DFT results

[rev-vdW-DF2] Cl adatom on Ru(0001) precovered with 23.6 B atoms per nm², A = 1.02 nm² (remark: the surface itself rearranges; the layer has a lower arrangement that the search missed; the search may have missed a lower arrangement of the layer): minimum bond length from adsorbed-species chlorine to surface boron = 1.79 angstrom
[HSE06 on r²SCAN geometries] In-Ga-Zn oxide (amorphous, 2:1:2 metal atomic ratio), H atom (neighbours Ga at 1.74 Å (which has 4 O), Ga at 1.76 Å (4 O); nearest O at 2.35 and 2.40 Å) at interstitial H (charge -1; as H on metal; nearest metals Ga at 1.7 Å, Ga at 1.8 Å, In at 2.7 Å, Zn at 3.0 Å and Ga at 3.3 Å) (remark: such values missed their lab check, which had only other elements; a learned potential made the glass; usually not the lowest form at this charge): nuclear quadrupole coupling constant C_Q of ²H = -0.046 MHz, asymmetry parameter η of the electric field gradient tensor = 0.87